Q: What does PBE0-D3(BJ)//ωB97X-D3(BJ) give for the gas-phase dissociation Sn(NHMe)(NEtMe) → Sn(NHMe) + NEtMe (remark: not checked against measurements)?
A: The bond cleavage energy at 0 K is 2.50 eV.

Task: estimate the r²SCAN result for an O atom (bonded to 1 In, 1 Ga and 1 Zn; to 1 In, 1 Ga and 2 Zn without the defect; 2.84 Å from the defect) at an O vacancy holding one H (charge +1; as H on metal; the missing O was bonded to 2 In and 1 Ga; nearest metals In at 2.0 Å, In at 2.2 Å, Ga at 2.9 Å, Ga at 3.1 Å and Zn at 3.2 Å) in amorphous InGaZnO4 of low density (5.53 g/cm³) (remark: such values missed their lab check; a learned potential made the glass).
Answer: ¹⁷O quadrupole coupling constant (C_Q) 4.78 MHz and ηQ 0.14